When Ca6Si2O (space group Fm-3m) is calculated with r²SCAN (remark: has imaginary modes; without LO-TO splitting), the top optical phonon is 365 cm-1.

When LaMg2NbN4 (space group Pmn2_1) is calculated with r²SCAN, the electron Frohlich coupling is 1.29, the electron polaron binding is 89 meV, the electron polaron mass is 0.90 m_e, the hole Frohlich coupling is 2.45, the hole polaron binding is 170 meV and the hole polaron mass is 3.8 m_e.

We ran r2SCAN+rVV10 on NbS4 (space group C2/c) (at 300 K) and found that its lattice thermal conductivity within one 100 nm grain (a) is 8.1 W/(m K), its lattice thermal conductivity within one 100 nm grain (b) is 0.75 W/(m K) and its lattice thermal conductivity within one 100 nm grain (c) is 0.95 W/(m K).

When La3AuO6 (space group P2/m) is calculated with r²SCAN, the isochoric specific heat at 298 K is 0.293 J/(g K).